Within RPBE at r2SCAN's lattice, N on O's site next to interstitial H in rhombohedral LaAlO3 (R-3c) (charge 0, C1 symmetry) is found to have a H···O distance from the defect H atom to the nearest acceptor it points toward of 2.01 Å and a bond length r(N–H) in the defect centre of 1.015 Å.